rutile TiO2 (space group P42/mnm), Ag on Ti's site, charge -2, spin 1/2, about C2h symmetry, nucleus: Ti with 6 O at 1.81 to 2.03 Å, 2.95 Å from the atom with the most spin, mean of 2 alike / DFT-HSE06 (remark: not checked against measurements) / e²qQ/h of ⁴⁷Ti: 29.8 MHz / asymmetry of the EFG tensor: 0.75